Formula	Space group	Functional	Rms displacement at 298 K (O, a) [Å]	Rms displacement at 298 K (O, b) [Å]	Rms displacement at 298 K (O, c) [Å]
barium gold oxide (BaAuO2)	C2/m, no. 12	r²SCAN	0.098	0.111	0.118